Calculations on Sr4Cr6TeO16 in C2, no. 5 with r2SCAN yield a maximum site-projected spin moment of 2.750 μ_B.

With MACE-MPA-0 (machine-learned potential), we obtain for ordered LiTa0.5Nb0.5S3 in Pmc21, no. 26 a lowest zone-center optical phonon frequency (negative if imaginary) of 36.50 cm-1.